NaCl-type barium monotelluride; PBEsol; static dielectric constant ε_0: 12.8
Hf1 O8 Ti2 Zr1 (Pm, no. 6); PBEsol; static dielectric constant ε_0: 15.7